{"formula": "α-cristobalite SiO2(101) with 4.9 single silanols per nm²", "case": "reaction O-H* + SiMeCl3 → O-SiMeCl2* + HCl (first ligand exchange), 1.63 nm² cell", "xc": "transition-state theory on rev-vdW-DF2//r2SCAN+rVV10", "remark": "r2SCAN+rVV10 missed its lab check on barriers", "log10 of the reaction rate per free site (s⁻¹) from the gas phase at 1 Torr and 100 °C": -5.6, "log10 of the reaction rate per free site (s⁻¹) from the gas phase at 1 Torr and 200 °C": -4.4, "log10 of the reaction rate per free site (s⁻¹) from the gas phase at 1 Torr and 300 °C": -3.6, "log10 of the reaction rate per free site (s⁻¹) from the gas phase at 1 Torr and 400 °C": -3.0, "base-10 log of the elementary-step rate constant, in s⁻¹, from the adsorbed initial state at 100 °C": 0.5, "base-10 log of the elementary-step rate constant, in s⁻¹, from the adsorbed initial state at 200 °C": 2.8}
{"formula": "C", "sg": "Fd-3m", "case": "interstitial B, neutral, 1 unpaired electron", "xc": "HSE06 (partly with r2SCAN force constants) + T-matrix and Boltzmann transport", "remark": "the same calculation in r2SCAN missed its lab check; leaves out scattering by the defect's spin or reorientation; from a small supercell, whose images affect the defect strongly", "defect concentration for a 10% reduction in lattice thermal conductivity at 300 K [per cm³]": 1.6e+18, "defect concentration for a 50% reduction in lattice thermal conductivity at 300 K [per cm³]": 2.3e+19}
{"formula": "gaseous RhH(PF3)2", "case": "name: hydridobis(trifluorophosphine)rhodium", "xc": "ωB97M-V//ωB97X-D3(BJ)", "remark": "not checked against measurements", "ionisation energy (vertical) [eV]": 8.84, "adiabatic ionisation potential (AIP) [eV]": 7.92, "electron affinity at the fixed neutral geometry [eV]": 1.10, "EA_ad [eV]": 1.70, "negative-ion vertical detachment energy [eV]": 2.38}
{"formula": "free pair of neutral germanium and palladium atoms", "case": "lowest electronic state found, relative to the separate atoms", "xc": "scalar-relativistic PBE0", "remark": "not checked against measurements", "interatomic potential at 1.3 Å [eV]": 37.31, "interatomic potential at 1.4 Å [eV]": 22.00, "interatomic potential at 1.5 Å [eV]": 12.29, "interatomic potential at 1.6 Å [eV]": 6.185, "interatomic potential at 1.8 Å [eV]": 0.022, "interatomic potential at 2 Å [eV]": -2.107}
{"formula": "0°-aligned MoS2/MoS2 bilayer (bottom layer AbA, top layer BcB)", "case": "under a vertical pressure of 1 GPa, sites lettered from the bottom, anions in capitals", "xc": "HSE06-D3(BJ) on r2SCAN+rVV10 geometries", "remark": "not checked against measurements", "Δφ (electrostatic potential in vacuum, above minus below) [mV]": -64.8}
{"formula": "the gas-phase reaction Ti(NMe2)3(OSiH3) → Ti(NMe2)3 + OSiH3", "xc": "CCSD(T)//PBE0-D3(BJ)", "remark": "not checked against measurements", "BDE at 298 K [kJ/mol]": 542.0}
{"formula": "AsH3 adsorbed on bare cubic TaN(100), distorted", "case": "coverage 0.65 per nm², reacted: split into AsH2 (on Ta) and H (on Ta), 1 As-H bond opened", "xc": "r2SCAN+rVV10", "remark": "this method missed its lab check; the thin slab distorts; the surface is metastable, as it has a lower form; other products may be lower", "reactive adsorption energy E_ads vs. gas-phase adsorbate (more negative = stronger binding) [eV]": -2.25}
{"formula": "tetragonal (P42/nmc) HfO2 with Zr on 25% of the cation sites, with the dopants filling adjacent cation planes in turn, normal to the polar phase's c axis", "case": "stress-free, Hf24Zr8O64 cell", "xc": "r2SCAN+rVV10", "Born effective charge Z* of Zr (average) [e]": 5.36, "Born effective charge Z* of Hf (average) [e]": 5.30, "Born effective charge Z* of O (average) [e]": -2.66}
{"formula": "monoclinic HfO2", "sg": "#14", "case": "point defect Ni_Hf, charge +1, spin 1/2, about C1 symmetry, nucleus: O with 1 Ni at 1.87 Å and 3 Hf at 2.18 to 2.31 Å, 3.82 Å from the atom with the most spin", "xc": "HSE06", "remark": "a lower, rearranged state exists; the ground state is unsure", "smallest-magnitude principal value of the ¹⁷O hyperfine tensor [MHz]": 3.08, "¹⁷O HFC principal value Aii (second largest in magnitude) [MHz]": 3.58, "oxygen-17 hyperfine interaction tensor eigenvalue farthest from zero [MHz]": 9.64, "core-polarization contribution to the ¹⁷O isotropic hyperfine coupling constant [MHz]": -1.66}
{"formula": "B interstitial at a (113) twin boundary in C54-phase TiSi2", "case": "1.4 solute atoms per nm², with a the shortest axis and c the longest", "xc": "PBEsol", "remark": "not checked against measurements", "lowest segregation energy relative to the same kind of site in bulk TiSi2 (negative if bound) [eV]": -0.84}
{"formula": "process BCl2(O2CH)(g) + e⁻ → BCl(O2CH)(g) + Cl⁺(g) + 2e⁻", "xc": "ωB97M-V//ωB97X-D3(BJ)", "remark": "not checked against measurements", "0 K thermochemical threshold energy [eV]": 17.39}
{"formula": "N_O in amorphous In-Ga-Zn-O (In:Ga:Zn = 3:1:2)", "case": "at an O site originally bonded to In at 2.07 Å, In at 2.13 Å, In at 2.15 Å", "xc": "HISS", "remark": "a learned potential made the glass; not checked against measurements, and a related check on crystals missed; a single hole may be bound too weakly; one site in one model", "(0/-) defect level below the bottom of the conduction band [eV]": -0.27, "(0/-) defect level above the top of the valence band [eV]": 3.49}
{"formula": "breaking of the Si-O bond in a cluster model of SiO2, Si(OH)2F-OSiH3, on reaction with OH⁻ in the aqueous phase", "case": "2 further explicit waters, etchant at 1 mol/L, associative path", "xc": "DLPNO-CCSD(T)/CBS//B3LYP-D4 plus ωB97M-V/SMD solvation", "remark": "this method missed its lab check", "Gibbs free energy of association of the separated reactants into the reactant complex at 25 °C [kJ/mol]": -36.3, "ΔG of TS1 for Si-O bond formation at 25 °C with respect to the separate reactants [kJ/mol]": 25.4, "free energy ΔG of the reaction intermediate referenced to infinitely separated reactants (adduct, 25 °C) [kJ/mol]": -38.2, "Gibbs energy at 25 °C of the second transition state, where the silicon–oxygen bond breaks, referenced to infinitely separated reactants [kJ/mol]": -5.2, "free energy of the product complex with respect to the isolated reactants at 25 °C [kJ/mol]": -30.1}
{"formula": "regular silicon-silicon bond near the interface of SiO2 on Si(001)", "case": "0.2 Å into the amorphous SiO2 from interface 2, total charge 0, reaction: Si-Si + H2O → Si-OH + H-Si", "xc": "HSE06", "remark": "one path at one site in one model; the bonds that change differ from those named; an end point may not be fully relaxed; not checked against measurements", "IS energy referenced to the separated reactants, neutral site and gas-phase H2O [eV]": 0.04, "transition-state energy relative to the isolated neutral site and gas-phase H2O [eV]": 2.42, "energy of the final state with respect to the neutral site plus free H2O [eV]": 0.48}
{"formula": "porous organosilicate glass (SiCOH) with a CH3:Si ratio of 2:3 (Si27C18O45H54 model)", "case": "one Xe atom, at one cell's bottleneck, centred 2.45 Å from the nearest atom of the undisturbed glass, closest contact Xe to H 2.88 Å", "xc": "rev-vdW-DF2 on r2SCAN+rVV10 geometries", "remark": "not checked against measurements; the glass is a bond-switching model; the top is approximate, as no saddle converged", "permeation activation energy EP (maximum along the most favorable pathway through the glass, measured from the free gas) [eV]": -0.05, "migration barrier from the lowest-energy site to the highest saddle point on the most favorable path through the glass [eV]": 0.27}
{"formula": "amorphous phase of In-Ga-Zn-O with 1:3:2 cation stoichiometry", "case": "O atom (bonded to 1 In, 2 Ga and 1 Zn; 2.80 Å from the defect) at interstitial H (charge +1; as a hydroxyl; nearest metals Zn at 2.4 Å, Zn at 2.5 Å, Ga at 2.6 Å, Zn at 2.7 Å and In at 2.7 Å)", "xc": "r2SCAN", "remark": "such values missed their lab check; a learned potential made the glass", "¹⁷O NMR quadrupolar coupling parameter C_Q [MHz]": 2.55, "asymmetry parameter of the nuclear quadrupole interaction": 0.67}